Calculated properties

At the LAK on r²SCAN geometries level, an O atom (bonded to 1 In and 2 Ga; 3.69 Å from the defect) at interstitial H (charge +1; as a hydroxyl; nearest metals Zn at 2.4 Å, Zn at 2.4 Å, In at 2.7 Å, In at 2.9 Å and Ga at 3.0 Å) in amorphous oxide with a metal composition of In:Ga:Zn = 3:1:1 (remark: such values missed their lab check; a learned potential made the glass) shows a ¹⁷O QCC (C_Q) of 5.13 MHz.
At the HSE06 on r²SCAN geometries level, an O atom (bonded to 1 In and 3 Zn; 2.92 Å from the defect) at an O vacancy holding one H (charge -1; as H on metal; the missing O was bonded to 1 In and 3 Zn; nearest metals Zn at 2.2 Å, Zn at 2.2 Å, Zn at 2.2 Å, In at 2.3 Å and Zn at 2.7 Å) in amorphous InZnO_x (In/Zn = 1/1) (remark: such values missed their lab check; a learned potential made the glass; it may ionize in a larger cell; metals trap two of the electrons, and in HSE06 such forms are almost never as stable as charge +1) shows a ¹⁷O QCC (C_Q) of -1.80 MHz.
According to r²SCAN with semicore states, an O atom (bonded to 2 Ga and 1 Zn at 1.81 to 1.95 Å) in amorphous GaZnO_x (Ga/Zn = 1/5) (defect-free, melt-quenched sample 6) (remark: such values missed their lab check; a learned potential made the glass) has a ¹⁷O QCC (C_Q) of 5.28 MHz.
According to HSE06 on r²SCAN geometries, an O atom (bonded to 3 In and 1 Zn; 3.35 Å from the defect) at an O vacancy (charge +2; the missing O was bonded to 4 In; nearest metals In at 2.0 Å, In at 2.2 Å, In at 2.3 Å, In at 2.3 Å and Ga at 3.4 Å) in amorphous oxide with a metal composition of In:Ga:Zn = 10:1:1 (remark: such values missed their lab check; a learned potential made the glass) has a ¹⁷O QCC (C_Q) of -1.55 MHz.
According to r2SCAN, an O atom (bonded to 1 In and 2 Ga; 2.85 Å from the defect) at an O vacancy with one H 4.4 Å away (charge +1; as H on metal; the missing O was bonded to 1 In and 2 Ga; the metals nearest to the vacant site are Ga at 2.1 Å, Ga at 2.5 Å, In at 2.7 Å, In at 3.1 Å and Ga at 3.2 Å) in amorphous InGaO_x (In/Ga = 2/1) (remark: such values missed their lab check; a learned potential made the glass) has a ¹⁷O QCC (C_Q) of 5.64 MHz and a ηQ of 0.18.
At the r2SCAN level, an O atom (bonded to 1 Ga and 3 Zn; 3.34 Å from the defect) at an O vacancy holding one H (charge -1; as H on metal; the missing O was bonded to 1 Ga and 3 Zn; nearest metals Ga at 1.7 Å, Zn at 1.9 Å, Zn at 2.1 Å, Zn at 2.3 Å and Ga at 3.5 Å) in amorphous Ga-Zn oxide (Ga:Zn = 1:2) (remark: such values missed their lab check; a learned potential made the glass; metals trap two of the electrons, and in HSE06 such forms are almost never as stable as charge +1) shows a ¹⁷O QCC (C_Q) of -2.74 MHz and a ηQ of 0.88.
At the r2SCAN level, an O atom (bonded to 1 In, 1 Ga and 2 Zn; 2.95 Å from the defect) at interstitial H (charge +1; as a hydroxyl; nearest metals Ga at 2.5 Å, Zn at 2.6 Å, Zn at 2.8 Å, In at 2.9 Å and In at 2.9 Å) in amorphous In-Ga-Zn oxide (In:Ga:Zn = 2:3:1) (remark: such values missed their lab check; a learned potential made the glass) shows a ¹⁷O QCC (C_Q) of -2.18 MHz and a ηQ of 0.44.
At the r2SCAN level, an O atom (bonded to 2 Ga and 1 Zn; 2.84 Å from the defect) at an O vacancy (charge +2; the missing O was bonded to 1 Ga and 2 Zn; nearest metals Ga at 2.3 Å, Zn at 2.4 Å, Zn at 2.9 Å, Ga at 2.9 Å and Ga at 3.1 Å) in amorphous GaZnO_x (Ga/Zn = 1/1) (remark: such values missed their lab check; a learned potential made the glass) shows a ¹⁷O QCC (C_Q) of 4.70 MHz and a ηQ of 0.26.